Simulation summary

Task: estimate the a fit to the RPA's screening (on r²SCAN's bands) result for ordered BeSiAs₁.₅P₀.₅ (space group C2).
Answer: screening parameter 1.25 Å⁻¹

Task: estimate the a fit to the RPA's screening (on r²SCAN's bands) result for GeHgK₂Te₄ (space group I4̄2m).
Answer: screening parameter 1.14 Å⁻¹

Task: estimate the a fit to the RPA's screening (on r²SCAN's bands) result for SrAl2O4 (space group C2).
Answer: screening parameter 1.36 Å⁻¹

Q: What does a fit to the RPA's screening (on r²SCAN's bands) give for Si2H2S3 (space group P-421c)?
A: The screening parameter is 1.24 Å⁻¹.

Q: What does a fit to the RPA's screening (on r²SCAN's bands) give for HgRb₂SnTe₄ (space group I4̄2m)?
A: The screening parameter is 1.12 Å⁻¹.

Q: What does a fit to the RPA's screening (on r²SCAN's bands) give for In₂O₅P (space group C2/m)?
A: The screening parameter is 1.37 Å⁻¹.

Q: What does a fit to the RPA's screening (on r²SCAN's bands) give for SiBrCl2 (space group C2/m)?
A: The screening parameter is 1.21 Å⁻¹.

Task: estimate the a fit to the RPA's screening (on r²SCAN's bands) result for As₄BeSn₂Zn (space group I4̄).
Answer: screening parameter 1.19 Å⁻¹

Q: What does a fit to the RPA's screening (on r²SCAN's bands) give for Li₂MgSe₄Sn (space group I4̄)?
A: The screening parameter is 1.13 Å⁻¹.

Q: What does a fit to the RPA's screening (on r²SCAN's bands) give for Al₂GaN₃ (space group Cm)?
A: The screening parameter is 1.40 Å⁻¹.

Q: What does a fit to the RPA's screening (on r²SCAN's bands) give for trirutile MgO₆Sb₂?
A: The screening parameter is 1.43 Å⁻¹.

Task: estimate the a fit to the RPA's screening (on r²SCAN's bands) result for InAsTe3 (space group R3m).
Answer: screening parameter 1.19 Å⁻¹

Task: estimate the a fit to the RPA's screening (on r²SCAN's bands) result for Ga2SnGeSe6 (space group Fdd2).
Answer: screening parameter 1.17 Å⁻¹

Task: estimate the a fit to the RPA's screening (on r²SCAN's bands) result for tetragonal KN3 (space group I4/mcm).
Answer: screening parameter 1.36 Å⁻¹

Q: What does a fit to the RPA's screening (on r²SCAN's bands) give for Ba₂O₅Se (space group C2/m)?
A: The screening parameter is 1.32 Å⁻¹.

Q: What does a fit to the RPA's screening (on r²SCAN's bands) give for Al₂GeN₄Zn (space group I4̄2m)?
A: The screening parameter is 1.42 Å⁻¹.

Task: estimate the a fit to the RPA's screening (on r²SCAN's bands) result for LiSiON (space group Pca21).
Answer: screening parameter 1.40 Å⁻¹

Q: What does a fit to the RPA's screening (on r²SCAN's bands) give for gamma-In₂Se₃?
A: The screening parameter is 1.17 Å⁻¹.

Task: estimate the a fit to the RPA's screening (on r²SCAN's bands) result for Zn2Si2AsP3 (space group C2).
Answer: screening parameter 1.25 Å⁻¹

Task: estimate the a fit to the RPA's screening (on r²SCAN's bands) result for InS₂Sc (space group P6₃/mmc).
Answer: screening parameter 1.25 Å⁻¹

Task: estimate the a fit to the RPA's screening (on r²SCAN's bands) result for AgAs₂LaZn (space group P3m1).
Answer: screening parameter 1.27 Å⁻¹

Q: What does a fit to the RPA's screening (on r²SCAN's bands) give for ErRbS₂ (space group R3̄m)?
A: The screening parameter is 1.25 Å⁻¹.